HSEsol run on NbRuIrMo [Pmmm] finished: transverse speed of sound in a polycrystal = 2.978 km/s, elastic Debye temperature = 405.9 K
PBEsol run on gadolinium rubidium sodium sulfide Gd3RbNa2S6 [C2/m, monoclinic] finished: transverse speed of sound in a polycrystal = 2.433 km/s, elastic Debye temperature = 277.1 K